DFT results

HSE06 run on triclinic CsIBr6 [P-1], initial structure: P1 finished: E − E(P-1) = 0.00 meV/atom